DFT results

InGaZnO4 in the amorphous state, reaction Zn-O + CH3OH → Zn-OCH3 + H-O of one molecule with one Zn-O bond, lowest found in a search over such bonds / rev-vdW-DF2 on r2SCAN+rVV10 geometries (remark: barely checked against measurements; a learned potential made the glass; probably about 0.2 eV too low, to judge by coupled cluster on molecules; the search is unsure in glasses with a metal; the molecule may have easier ways to react; a higher saddle may lie on the way) / TS energy (relative to the isolated molecule and bare glass): 1.19 eV
Si36O75H6 model of amorphous SiO2 with a 1:6 OH-to-Si ratio, reaction Si-O + H2S → Si-SH + H-O of one molecule with one Si-O bond, at one 1.63 Å bond picked for a low transition state, with the attacked Si bonded to 4 O, and the leaving O to 2 Si at an angle of 136° to the bond / r2SCAN on r2SCAN+rVV10 geometries (remark: barely checked against measurements; the glass is a bond-switching model; probably about 0.2 eV too low, to judge by coupled cluster on molecules) / TS energy (relative to the isolated molecule and bare glass): 1.26 eV / activation energy E_a from the lowest-energy pre-reaction state at the bond: 1.37 eV
a-Si:H supercell of composition H12Si108 (hydrogen atomic fraction 10%), reaction Si-Si + H2S → Si-SH + H-Si of one molecule with one Si-Si bond, lowest found in a search over such bonds / PBE0-D3(BJ) on r2SCAN+rVV10 geometries (remark: barely checked against measurements; a learned potential made the glass; some cells of the glass have a lower form; probably about 0.2 eV too low, to judge by coupled cluster on molecules) / TS energy (relative to the isolated molecule and bare glass): 0.21 eV
GeS2 in the amorphous state, reaction S-S + HBr → S-Br + H-S of one molecule with one S-S bond, at one 2.06 Å bond picked for a low product, with the attacked S bonded to 1 S and 1 Ge, and the leaving S to 1 S and 1 Ge at an angle of 114° to the bond / r2SCAN on r2SCAN+rVV10 geometries (remark: barely checked against measurements; a learned potential made the glass; probably about 0.2 eV too low, to judge by coupled cluster on molecules) / TS energy (relative to the isolated molecule and bare glass): 1.56 eV / activation energy E_a from the lowest-energy pre-reaction state at the bond: 1.80 eV
TeO2 in the amorphous state, reaction Te-O + NH3 → Te-NH2 + H-O of one molecule with one Te-O bond, at one 1.99 Å bond picked as typical, with the attacked Te bonded to 4 O, and the leaving O to 2 Te at an angle of 126° to the bond / r2SCAN on r2SCAN+rVV10 geometries (remark: barely checked against measurements; a learned potential made the glass; probably about 0.2 eV too low, to judge by coupled cluster on molecules; a higher saddle may lie on the way) / TS energy (relative to the isolated molecule and bare glass): 1.39 eV / activation energy E_a from the lowest-energy pre-reaction state at the bond: 1.36 eV
TiSi2O6 in the amorphous state, reaction Si-O + NH3 → Si-NH2 + H-O of one molecule with one Si-O bond, at one 1.61 Å bond picked for a low product, with the attacked Si bonded to 4 O, and the leaving O to 1 Si and 1 Ti at an angle of 159° to the bond / rev-vdW-DF2 on r2SCAN+rVV10 geometries (remark: barely checked against measurements; a learned potential made the glass; other bonds change too; probably about 0.2 eV too low, to judge by coupled cluster on molecules; the search is unsure in glasses with a metal; the highest of 3 saddles; includes a lasting rearrangement of the glass) / TS energy (relative to the isolated molecule and bare glass): 0.24 eV
H-covered InN(0001) with a 2×2 N-adatom reconstruction, reaction NH2(g) + H* → NH3(g) (abstraction by a radical) at a surface N adatom, 1.30 nm² cell / HSE06-D3(BJ)//r2SCAN+rVV10 (remark: r2SCAN+rVV10 missed its lab check on barriers) / transition state energy with respect to the isolated reactants: -0.92 eV / ΔE‡_rev (adsorbed products): 0.04 eV
amorphous SiO2 with 4.1 OH per nm², etch step (*O)SiF3 + HCl(g) + NH3(g) → *OH + NH3(g) + SiClF3(g) (HCl breaking the last Si-O back bond, with NH3 as the proton's relay; once the site has reacted with 2 HF), at the Si that starts bonded to F at 1.56, F at 1.57, F at 1.57 and O at 1.60 Å, whose 1.60 Å bond breaks, 1.45 nm² cell / HSE06-D3(BJ)//r2SCAN+rVV10 with a ωB97M-V cluster correction (remark: r2SCAN+rVV10 missed its lab check on barriers; a barrierless path may exist; a higher saddle may lie on the way; one patch of a glass that a learned potential made; one site of one small amorphous model; the saddle covers only a later part of the step; the surface is metastable, as it has a lower form) / barrier height relative to the separated reactants: -0.34 eV
amorphous As2Se3, reaction As-Se + HF → As-F + H-Se of one molecule with one As-Se bond, at one 2.4 Å bond picked as typical, with the attacked As bonded to 3 Se, and the leaving Se to 2 As at an angle of 106° to the bond / PBE0-D3(BJ) on r2SCAN+rVV10 geometries (remark: barely checked against measurements; a learned potential made the glass; probably about 0.2 eV too low, to judge by coupled cluster on molecules; the highest of 2 saddles; a higher saddle may lie on the way) / TS energy (relative to the isolated molecule and bare glass): 1.14 eV / activation energy E_a from the lowest-energy pre-reaction state at the bond: 1.39 eV
amorphous SrTiO3, reaction Sr-O + H2 → Sr-H + H-O of one molecule with one Sr-O bond, at one 2.55 Å bond picked for a low transition state, with the attacked Sr bonded to 8 O, and the leaving O to 2 Ti and 2 Sr at angles of 99°, 118° and 155° to the bond / rev-vdW-DF2 on r2SCAN+rVV10 geometries (remark: barely checked against measurements; a learned potential made the glass; other bonds change too; probably about 0.2 eV too low, to judge by coupled cluster on molecules; the search is unsure in glasses with a metal; reducing the cations instead may be far more favourable; the attacked bond doesn't fully break) / TS energy (relative to the isolated molecule and bare glass): 0.54 eV / activation energy E_a from the lowest-energy pre-reaction state at the bond: 0.16 eV
GeSe2 in the amorphous state, reaction Ge-Se + NH3 → Ge-NH2 + H-Se of one molecule with one Ge-Se bond, mean over 3 typical bonds / PBE0-D3(BJ) on r2SCAN+rVV10 geometries (remark: barely checked against measurements; a learned potential made the glass; probably about 0.2 eV too low, to judge by coupled cluster on molecules; a higher saddle may lie on the way; at some sites a higher saddle may lie on the way) / TS energy (relative to the isolated molecule and bare glass): 1.22 eV / activation energy E_a from the lowest-energy pre-reaction state at the bond: 1.30 eV
borosilicate glass with four B to 15 Si (modelled as Si30B8O72), reaction Si-O + H2 → Si-H + H-O of one molecule with one Si-O bond, lowest found in a search over such bonds / PBE0-D3(BJ) on r2SCAN+rVV10 geometries (remark: barely checked against measurements; the glass is a bond-switching model; probably about 0.2 eV too low, to judge by coupled cluster on molecules) / TS energy (relative to the isolated molecule and bare glass): 2.08 eV